β-Si₃N₄, (0001) slab, thickness t = 7.3 Å
functional: AM05
valence band maximum below the vacuum level: 5.65 eV

rhombohedral SnZnPAs (R3m), (112̄0) slab, thickness t = 8.3 Å
functional: GGA-PBE
mean nearest-neighbour distance: 2.468 Å
vertical distance between the film's topmost and bottommost nuclei: 7.022 Å
shortest interatomic contact: 2.416 Å

fluorite-type Al₂Pt, (111) slab, thickness t = 10.2 Å
functional: GGA-PBEsol
work function: 4.26 eV

Li7Sn2 (Cmmm), Cd substituting for Sn (next to 14 Li), 1 in 8
functional: r²SCAN
D(E) averaged from about 0.4 eV below to about 0.4 eV above EF: 0.228 states/eV per atom